Calculated properties

Formula; Symmetry; System; Method; Remark; Result; observed
MoSe6Zr2; C2/m; -; r²SCAN; not the ground state; "density of states within about 0.2 eV of the Fermi level 0.358 states/eV per atom; spin polarisation near the Fermi level 86.43 %; largest spin moment on one atom 1.845 μB"; -
CoNiSi; F-43m; -; GGA-PBEsol; -; "lattice constant a 5.291 Å; density 6.533 g/cm³; mean distance to the nearest neighbour 2.291 Å"; -
N2SiZn; R3m; +1.6% biaxial strain parallel to (0001); GGA-PBE; -; strain normal to the (0001) plane -0.757 %; -
NiCuAl3; P3m1; -; SevenNet-l3i5 (machine-learned potential); -; volume 14.3 Å³/atom; -
KF; Fm-3m; at 12 GPa; GW (G₀W₀@PBE); -; calculated band gap 10.94 eV; KF (Fm-3m) at ambient pressure: band gap = 11.0 eV
rutile TiO2; P42/mnm; at 6 GPa; PBE0; -; calculated smallest direct gap 4.113 eV; TiO2 (rutile, P42/mnm) at ambient pressure: smallest direct gap = 3.2 eV
Al2GaSb3; Cm; -; HSE; -; calculated band gap 1.40 eV; -
Al2SiO5; Cmcm; -; rSCAN; doubtful: it includes the strain energy of another functional's geometry; formation energy -3.18 eV/atom; Al2SiO5 (sillimanite, Pnma): formation enthalpy = -623.7 kcal/mol (291 K)
C4NbTaW2; P2/m; +0.5% biaxial strain parallel to (100); PET-OMat-S (machine-learned potential); -; volume 11.0 Å³/atom; -
fluorite-type CoSi2; Fm-3m; uniaxial [111] strain of +1%; GFN1-xTB (tight binding); -; "energy relative to the unstrained cell 0.632 meV/atom; uniaxial stress, positive in tension 1.388 GPa"; -
P2PbSi; R3m; -; optB88-vdW; without LO-TO splitting; highest zone-center phonon 515 cm-1; -
AlBN2; P3m1; -; r²SCAN; -; calculated smallest direct gap 5.675 eV; -
GaTe; -; atomically thin sheet, keeping the GaSe lattice; GGA-PBEsol; -; ionization potential 4.31 eV; -
Hg5SeTe4; I4/mmm; keeping the Pb5SeTe4 lattice; rev-vdW-DF2; -; calculated band gap 0.00 eV; -
NiPtRu2; P4mm; +2.4% biaxial strain parallel to (001), zero out-of-plane strain; GGA-PBEsol; -; calculated band gap 0.00 eV; -
GaIn3Sb4; P-43m; -; PET-OMat-S (machine-learned potential); -; bulk modulus 37 GPa; -